| Formula | Symmetry | System | Method | Remark | Result |
|---|---|---|---|---|---|
| tetragonal Cu₂Ti₃ | I4/mmm, tetragonal | Mgᵢ | DFT (r2SCAN) | - | voltage for one added Mg atom -1.41 V; volume that one added Mg atom takes up 24.8 Å³; change of the cell's net moment with one Mg atom added 2.29 μB |
| tetragonal NbHfO₄ | I4₁md, tetragonal | Mgᵢ | DFT (r2SCAN) | with one Nb atom pushed out of its site | voltage for one added Mg atom 0.30 V; volume that one added Mg atom takes up 4.7 Å³ |
| rhombohedral ordered Hg₀.₂Cd₀.₈Te | R3m, rhombohedral | Mgᵢ | r2SCAN+rVV10 | with one Hg atom pushed out of its site | voltage for one added Mg atom 0.19 V; volume that one added Mg atom takes up 22.3 Å³ |